Formula, Space group, Case, Method, Remark, Result, measured
GePt₂Si(100), "Pmn2₁, #31", 5.5 Å film, PET-MAD-S 1.6 (machine-learned potential), -, surface formation energy 1.42 J/m^2, -
AlGa₂InO₆, "R3, #146", -, GGA-PBEsol, -, density 6.183 g cm⁻³; nearest-neighbor distance averaged over all atoms 1.936 Å; unit-cell parameter a 5.074 Å; cell parameter along the c axis 13.63 Å; mean interatomic distance between indium and its 6 nearest neighbouring atoms 2.172 Å; mean interatomic distance between gallium and its 6 nearest neighbouring atoms 2.020 Å, -
PdPtSi₂(100), "Pmn2₁, #31", 5.3 Å film, GGA-PBEsol, -, vacuum work function 4.75 eV, -
S₂Se₂SnTa, "Pm, #6", "nanosheet, 1 layer", r2SCAN+D3(BJ)-ATM+SOC, -, density of states within about 0.2 eV of the Fermi energy 0.409 states/eV per atom, -
Cu₂Pt(010), "P2₁/m, #11", 4.0 Å film, MACE-MPA-0 (machine-learned potential), -, surface formation energy 1.69 J/m^2, -
AlGa3H12, R-3m, -, PET-OMat-S (machine-learned potential), -, bulk modulus K 28 GPa, -
CGaMo₂ MAX phase, -, "neutral Mo monovacancy, 32-atom cell, from the pure elements", r²SCAN, -, defect formation enthalpy ΔHf 1.05 eV, -
Ge₇Si, "P3m1, #156", "Ga-on-Ge substitution (site 2 of 7), 14.3% Ga", MS2, -, calculated occupied-unoccupied gap 0.000 eV, -
Al₂Pb, "P3̄m1, #164", -, GGA-PBE, -, average volume per atom 22.9 Å^3/atom, -
titanium(II) sulfide (TiS), -, "(112̄0) slab, about 11 Å thick, with Te for the outermost S", LDA, -, net magnetization 0.06 μ_B/atom, -
AlO₆Y₃, "Cm, #8", -, GGA-PBEsol, -, unit-cell parameter a 13.20 Å; b-axis length 3.457 Å; cell parameter along the c axis 6.097 Å; density 4.658 g cm⁻³; nearest-neighbor distance averaged over all atoms 2.010 Å; β angle of the conventional unit cell 92.96 degrees, -
copper (Cu), -, "neutral interstitial H, 27-atom cell, from the pure elements", GGA-PBE, -, defect formation enthalpy ΔHf 0.49 eV, -
CuNi(110), "C2/m, #12", 7.1 Å film, r²SCAN, -, density of states within about 0.2 eV of the Fermi energy 0.693 states/eV per atom; spin polarization P close to the Fermi level -60.72 %; maximum local spin moment 0.790 μ_B, -
Hf₃O₈Zr, "Pmm2, #25", "neutral Hf monovacancy (site 2 of 2), 24-atom cell", GGA-PBEsol, -, maximum local spin moment 0.587 μ_B, -
titanium oxybromide (TiOBr), "Pmmn, #59", "nanosheet, 2 layers", r2SCAN+rVV10, -, vacuum work function 4.85 eV, -
hcp nickel, "P6₃/mmc, #194", -, GGA-PBE, -, net magnetization 0.64 μ_B/atom, Ni (Fm-3m): saturation moment per atom = 0.616 μB (near 0 K)
InBi, P4/nmm, "Ge substituting for In, 25% Ge", LDA, -, density of states within about 0.4 eV of the Fermi energy 0.372 states/eV per atom, -
NiPdSi₂(001), "P2₁/m, #11", 11.7 Å film, GGA-PBEsol, -, vacuum work function 4.61 eV, -
HfTiSi2, Pmn21, "(100) surface, 7.4 Å film", GGA-PBEsol, -, calculated band gap 0.00 eV, -
SC16 aluminum arsenide, -, "neutral As monovacancy, 32-atom cell", GGA-PBEsol, doubtful, calculated largest energy gap near the Fermi level 0.302 eV, "undoped AlAs (zinc blende, F-43m): band gap = 2.15 eV (300 K, indirect)"
dicopper antimonide (Cu₂Sb), "P4/nmm, #129", -, PBEsol+D3(BJ), doubtful: it includes the strain energy of another functional's geometry, ΔHf 0.05 eV per atom, formation enthalpy = -2.74 kcal/mol (298 K)
Al₅GaN₆, "P31m, #157", "neutral N monovacancy (site 2 of 3), 36-atom cell", r²SCAN, -, total magnetic moment per cell 1 μ_B; maximum local spin moment 0.051 μ_B, -
Al₇Au₃Lu, "R3̄c, #167", "Cd-on-Au substitution, 1 in 12", r²SCAN, -, density of states within about 0.4 eV of the Fermi energy 0.150 states/eV per atom, -
Co₄Fe₂Ni, -, "(100) slab, about 10 Å thick (on the ordered crystal's own axes), with Pt for the outermost Co", GGA-PBE, -, vacuum work function 5.10 eV, -